- ScGeBO5 (space group P3_1): r2SCAN net magnetization 0.00 μB per atom